Simulation summary

1. ZnNi(BO3)2 in R-3, temperature: 300: r2SCAN+U c-axis lattice thermal conductivity at 300 K from the Boltzmann transport equation with r2SCAN+U 10.64 W/mK, enhancement of lattice thermal conductivity by isotopic purification at 300 K (r2SCAN+U) 2.6 %
2. La7ScMo6O30 in R-3, temperature: 300: r2SCAN+U c-axis lattice thermal conductivity at 300 K from the Boltzmann transport equation with r2SCAN+U 2.24 W/mK
3. CuCo2AuO4 in P-6m2, temperature: 300: r2SCAN+U c-axis lattice thermal conductivity at 300 K from the Boltzmann transport equation with r2SCAN+U 35.38 W/mK
4. Rb3CuO3 in P21/c, temperature: 300: r2SCAN+U c-axis lattice thermal conductivity at 300 K from the Boltzmann transport equation with r2SCAN+U 0.91 W/mK
5. La2Ti2O7 in P21, temperature: 300: r2SCAN+U c-axis lattice thermal conductivity at 300 K from the Boltzmann transport equation with r2SCAN+U 1.23 W/mK
6. Cu3TiTa3O11 in Cc, temperature: 300: r2SCAN+U c-axis lattice thermal conductivity at 300 K from the Boltzmann transport equation with r2SCAN+U 1.77 W/mK
7. NaCuO2 in Cmcm, temperature: 300: r2SCAN+U c-axis lattice thermal conductivity at 300 K from the Boltzmann transport equation with r2SCAN+U 6.38 W/mK
8. NaCu3O2 in Ibam, temperature: 300: r2SCAN+U c-axis lattice thermal conductivity at 300 K from the Boltzmann transport equation with r2SCAN+U 4.62 W/mK
9. SrCu2O4 in Ibam, temperature: 300: r2SCAN+U c-axis lattice thermal conductivity at 300 K from the Boltzmann transport equation with r2SCAN+U 5.01 W/mK
10. LiCuO2 in I4/m, temperature: 300: r2SCAN+U c-axis lattice thermal conductivity at 300 K from the Boltzmann transport equation with r2SCAN+U 83.80 W/mK
11. Lu2MoO6 in P2/c, temperature: 300: r2SCAN+U c-axis lattice thermal conductivity at 300 K from the Boltzmann transport equation with r2SCAN+U 4.19 W/mK
12. KCuO2 in Cmcm, temperature: 300: r2SCAN+U c-axis lattice thermal conductivity at 300 K from the Boltzmann transport equation with r2SCAN+U 13.25 W/mK
13. CsCu3O2 in P-3m1, temperature: 300: r2SCAN+U c-axis lattice thermal conductivity at 300 K from the Boltzmann transport equation with r2SCAN+U 0.49 W/mK
14. Zn2W3O8 in P63mc, temperature: 300: r2SCAN+U c-axis lattice thermal conductivity at 300 K from the Boltzmann transport equation with r2SCAN+U 6.80 W/mK, enhancement of lattice thermal conductivity by isotopic purification at 300 K (r2SCAN+U) 1.8 %
15. Na3Cu2AuO6 in C2/m, temperature: 300: r2SCAN+U c-axis lattice thermal conductivity at 300 K from the Boltzmann transport equation with r2SCAN+U 5.15 W/mK
16. TiTa3O6 in R-3, temperature: 300, grain: 50: r2SCAN+U c-axis lattice thermal conductivity at 300 K from the Boltzmann transport equation with r2SCAN+U 13.50 W/mK, normalised phonon thermal conductivity κph/κph,bulk at grain size d = 50 nm and T = 300 K (r2SCAN+U) 33 %